When CH3CCH on Si-terminated RhSi(011) (MnP prototype, axes b < a < c) is calculated with RPBE//rev-vdW-DF2 (remark: the same calculation in rev-vdW-DF2 missed its lab check on binding energies), the harmonic Gibbs free energy of adsorption at 10 Pa and 200 °C is 0.07 eV, the harmonic Gibbs free energy of adsorption at 10 Pa and 300 °C is 0.34 eV and the harmonic Gibbs free energy of adsorption at 10 Pa and 400 °C is 0.61 eV.
When gaseous InMe3(PH3) (name: trimethyl(phosphine)indium) is calculated with binary-encounter-Bethe (BEB) theory on Hartree-Fock orbitals with an ωB97M-V threshold (remark: not checked against measurements), the maximum total EI cross section is 18.5 Å² and the electron energy at the peak of the ionisation cross section is 70 eV.
We ran transition-state theory on optB88-vdW//r²SCAN+rVV10 on bis(ethylcyclopentadienyl)ruthenium adsorbed on a full inhibitor layer of hexafluoroacetylacetone (enol) (bound by Hhfac → C5HO2F6* + ½ H2; 2.8 per nm²) on pristine TiN(100) (supercell area of 1.78 nm²) (remark: not checked against measurements; its electronic state is in doubt; with estimated vibrations) and found that its log10 of the molecular desorption rate constant in s⁻¹ at 150 °C is 9.5, its log10 of the molecular desorption rate constant in s⁻¹ at 250 °C is 11.2 and its log10 of the molecular desorption rate constant in s⁻¹ at 350 °C is 12.3.
When the gas-phase dissociative ionization e⁻ + Fe(C2Me2)(CO)3 → Fe(C2Me2)(CO)2⁺ + CO + 2 e⁻ (C2Me2: 2-butyne) is calculated with r²SCAN-D4//ωB97X-D3(BJ) (remark: not checked against measurements), the thermodynamic threshold (T = 0 K) is 8.95 eV.